Simulation summary

AlBi3N4 in P-43m, #215
functional: LDA (VWN)
density of states within about 0.2 eV of the Fermi level: 0.368 states/eV per atom

CuNi3Zn4 in I4/mmm, -0.8% biaxial strain in the (001) plane
functional: r²SCAN
density of states within about 0.2 eV of the Fermi level: 0.323 states/eV per atom
energy relative to the unstrained cell: 0.560 meV/atom
mean in-plane stress, positive in tension: -0.975 GPa

GeMoPd in P4/nmm, #129
functional: TPSS
density of states within about 0.2 eV of the Fermi level: 0.632 states/eV per atom

In3BAs4 in R3m
functional: PBE+D3
density of states within about 0.2 eV of the Fermi level: 0.060 states/eV per atom

ordered W0.5Mo0.5O2 in Cmmm, #65, P = 8 GPa
functional: GGA-PBE
density of states within about 0.2 eV of the Fermi level: 0.295 states/eV per atom

MgBi2 in Cmcm
functional: GGA-PBE
density of states within about 0.2 eV of the Fermi level: 0.527 states/eV per atom

B2NSb in P-4m2, #115
functional: WC
density of states within about 0.2 eV of the Fermi level: 0.354 states/eV per atom
mean Fermi velocity: 6.454 10⁵ m/s

AuSb2Sn2 in P-3m1, #164, P = 2 GPa
functional: r2SCAN+rVV10
density of states within about 0.2 eV of the Fermi level: 0.481 states/eV per atom

PdSeTe in P3m1, #156, +1.5% (0001) biaxial strain
functional: PBE+D3(BJ)
density of states within about 0.2 eV of the Fermi level: 0.457 states/eV per atom
energy relative to the unstrained cell: 3.512 meV/atom
mean in-plane stress, positive in tension: 1.768 GPa

Mn3Ni2PtSb3 in P3m1, #156, -1% (0001) biaxial strain
functional: AM05
density of states within about 0.2 eV of the Fermi level: 0.245 states/eV per atom
spin polarisation near the Fermi level: 89.67 %
largest spin moment on one atom: 3.603 μB

Cu3Au-type Ni3Pt
functional: r²SCAN
density of states within about 0.2 eV of the Fermi level: 1.242 states/eV per atom
mean Fermi velocity: 2.932 10⁵ m/s
spin polarisation near the Fermi level: -75.34 %
largest spin moment on one atom: 0.854 μB

B4Co2Mo in Immm, #71, -1% uniaxial strain parallel to [001]
functional: DFT-LDA
density of states within about 0.2 eV of the Fermi level: 0.272 states/eV per atom
energy relative to the unstrained cell: 1.438 meV/atom
uniaxial stress, positive in tension: -5.912 GPa

TiVS4 in P-3m1, on the lattice of TiSnS4
functional: GGA-PBE
remark: doubtful
density of states within about 0.2 eV of the Fermi level: 0.417 states/eV per atom
spin polarisation near the Fermi level: 79.09 %

CoFe7 in P-6m2, #187, P = 4 GPa
functional: GGA-PBEsol
density of states within about 0.2 eV of the Fermi level: 1.249 states/eV per atom

body-centered cubic Li
functional: RPBE
density of states within about 0.2 eV of the Fermi level: 0.477 states/eV per atom
mean Fermi velocity: 8.486 10⁵ m/s
elastic constant C11: 12.34 GPa
elastic constant C12: 12.09 GPa
elastic constant C44: 12.28 GPa
measured: C11 13.5 GPa (bcc, 298 K), C12 11 GPa (single crystal, 300 K, adiabatic), C44 8.8 GPa (A2, single crystal, 298 K, adiabatic)

TaWNb in Amm2, on the lattice of TaWMo
functional: GGA-PBEsol
density of states within about 0.2 eV of the Fermi level: 0.886 states/eV per atom